{"formula": "reduced-density amorphous InGaZnO₄ (ρ = 4.75 g cm⁻³)", "case": "Ga atom (neighbours O at 1.82, 1.83, 1.83 and 1.84 Å; nearest metal Zn at 2.73 Å), defect-free, quenched sample 3", "xc": "HSE06 ΔSCF on r2SCAN geometries", "remark": "not checked against measurements; a learned potential made the glass", "ΔE_B(Ga 2p) with respect to the pristine-film Ga average [eV]": -0.33}